Computed values

compound  case  functional  remark  lower principal in-plane strain from the bulk's lattice (positive if tensile) [%]  higher principal in-plane strain from the bulk's lattice (positive if tensile) [%]  energy gained by relaxing the in-plane lattice [meV per cation]
a free-standing (011) film of 8 cation layers cut from monoclinic (P21/c) ZrO2  in-plane lattice relaxed, with areas as cut, bare  r2SCAN+rVV10  not checked against measurements  -1.65  1.02  7.1
a free-standing (111) film of 2 cation layers cut from polar orthorhombic (Pca21) Hf0.5Zr0.5O2  polar axis c, Hf and Zr in alternate planes, in-plane lattice relaxed, with areas as cut, bare, faces named by its polarization as cut  r2SCAN+rVV10  not checked against measurements; the film left that phase as it relaxed, and what it became depends on the search  -8.26  -5.74  278.1
T-phase (P42/nmc) HfO2 (101) film with 8 layers of metal ions and vacuum on both sides  hkl for a 3.6 × 3.6 × 5.2 Å cell, adsorbate-free, in-plane cell optimized, areas quoted as cleaved  r2SCAN+rVV10  not checked against measurements; the film left that phase as it relaxed, and what it became depends on the search  -8.68  -4.92  89.5